Computed values

Compound, Space group, System, Method, "Mean width of the phonons, as a share of their frequency, at 300 K by the Boltzmann equation in HSE06, with one element's mass changed [%]", "Share of the lattice thermal conductivity that is tunnelling between modes at 300 K by the Boltzmann equation in HSE06, with one element's mass changed [%]", "Share of the heat-carrying phonons' scattering that is by four-phonon collisions at 300 K by the Boltzmann equation in HSE06, with one element's mass changed [%]", "Free path beyond which half of the heat is carried at 300 K by the Boltzmann equation in HSE06, with one element's mass changed [nm]"
double perovskite Ba₂MnWO₆, -, "temperature: 300, mass of: W, mass: 96.0", "Boltzmann equation in the hybrid HSE06, with W's mass set to 96", 2.66, 9.45, 15.4, 8.2
magnesium nickel oxide (Mg₃NiO₄), "Pm3̄m, #221", "temperature: 300, mass of: Ni, mass: 24.3", "Boltzmann equation in the hybrid HSE06, with Ni's mass set to 24.3", 0.69, 1.74, 8.7, 72.8
magnesium indium nitride (Mg₂InN), "P6₃/mmc, #194", "temperature: 300, mass of: In, mass: 24.3", "Boltzmann equation in the hybrid HSE06, with In's mass set to 24.3", 3.84, 1.85, 12.8, 13.5
PtVO4, Cmmm, "temperature: 300, mass of: Pt, mass: 51.0", "Boltzmann equation in the hybrid HSE06, with Pt's mass set to 51", 1.03, 0.57, 5.7, 66.0
vanadium oxide (VO), "Pmmn, #59", "temperature: 300, mass of: O, mass: 50.9", "Boltzmann equation in the hybrid HSE06, with O's mass set to 50.9", 0.39, 0.29, 14.7, 36.1
gallium bismuth phosphide (Ga₂BiP), "I4̄2d, #122", "temperature: 300, grain: 20, mass of: Bi, mass: 127.6", "Boltzmann equation in the hybrid HSE06, with Bi's mass set to 127.6", 0.50, 0.67, 15.5, 209.6
spinel CoGa₂O₄, -, "temperature: 300, mass of: Ga, mass: 52.0", "Boltzmann equation in the hybrid HSE06, with Ga's mass set to 52", 1.51, 3.75, 2.9, 141.7
molybdenum oxide (Mo₂O₃), "R3̄c, #167", "temperature: 300, mass of: O, mass: 40.0", "Boltzmann equation in the hybrid HSE06, with O's mass set to 40", 0.28, 0.56, 1.5, 58.7